Calculated properties

Zr3NbC4 (R-3m); r²SCAN; crystal density 6.85 g/cm^3; energy relative to the most stable decomposition products 7 meV/atom; cohesive energy of the solid 7.66 eV atom⁻¹; Fermi-level density of states 0.25 per eV per atom
Li<sub>2</sub>KP (Pmmn); r²SCAN+rVV10; crystal density 1.63 g/cm^3; energy relative to the most stable decomposition products -12 meV/atom; cohesive energy of the solid 2.59 eV atom⁻¹
Cu2TeSe2 (C2/m); r²SCAN+rVV10; crystal density 6.81 g/cm^3; energy relative to the most stable decomposition products 178 meV/atom; cohesive energy of the solid 3.21 eV atom⁻¹; Fermi-level density of states 0.32 per eV per atom
Ge<sub>2</sub>N<sub>3</sub>H (Cmc2<sub>1</sub>); r²SCAN; crystal density 4.51 g/cm^3; energy relative to the most stable decomposition products -8 meV/atom; cohesive energy of the solid 4.29 eV atom⁻¹
Ce<sub>5</sub>N<sub>4</sub>F (C2/m); r²SCAN; crystal density 7.77 g/cm^3; energy relative to the most stable decomposition products 8 meV/atom; cohesive energy of the solid 5.94 eV atom⁻¹; Fermi-level density of states 0.54 per eV per atom
As2TeS2 (R-3m); r²SCAN+rVV10; crystal density 4.96 g/cm^3; energy relative to the most stable decomposition products 174 meV/atom; cohesive energy of the solid 2.90 eV atom⁻¹
Rh<sub>2</sub>PrP (Cmcm); r²SCAN; crystal density 8.72 g/cm^3; energy relative to the most stable decomposition products -12 meV/atom; Fermi-level density of states 0.44 per eV per atom
LiMgIrSn (F-43m); r²SCAN; crystal density 8.78 g/cm^3; energy relative to the most stable decomposition products -47 meV/atom; cohesive energy of the solid 3.91 eV atom⁻¹; Fermi-level density of states 0.40 per eV per atom